Simulation summary

HISS gives the (100) surface of Cd5S3Te2 in Imm2 (8.6 Å film) a conduction band minimum below the vacuum level of 3.75 eV. MS-PBEl predicts that Pb2SnSSe2 (010) in Imm2, #44 (12.0 Å film) has a conduction band minimum below the vacuum level of 3.12 eV.